Simulation summary

Compound, Space group, Method, Smallest copper–copper separation d_min [Å], Hf–Cu nearest-neighbor distance [Å]
Cu4 Hf3, "I4/mmm, #139", DFT-r2SCAN, 2.61, 2.70